Computed values

Task: estimate the LDA result for a neutral vacant F site (Va(F)) in trigonal F6 Hg1 Na1 Rb1 (#149) (supercell of 27 atoms) (remark: doubtful: the average over energy may be far from the value at the Fermi level itself, and can even change the other way).
Answer: density of states within about 0.4 eV of the Fermi energy 0.605 states/eV per atom